| Crystal | Space group | Case | Theory | Result |
|---|---|---|---|---|
| rhombohedral CrCl3 | R-3 | neutral Cl vacancy, 32-atom cell | HSEsol | calculated gap between the highest occupied and lowest unoccupied levels 0.446 eV; total spin moment per cell 1 μ_B; highest spin moment of any atom 3.581 μ_B |
| ScCoTeSe (112̄0) surface | P3m1, #156 | 3.7 Å slab | LDA | γ_surf 0.7 J m-2 |